Simulation summary

* WMoS3Se, sheet: DFT-PBEsol (remark: doubtful) electron affinity 4.09 eV